Computed values

| Crystal | Symmetry | Theory | Result |
|---|---|---|---|
| (2 2 1)-oriented CsCl-type ScPd surface | - | r²SCAN+rVV10 | electron work function 3.52 eV |
| hexagonal InGaSe₃ | P6₁, no. 169 | HSE06 | calculated VBM–CBM gap 2.32 eV |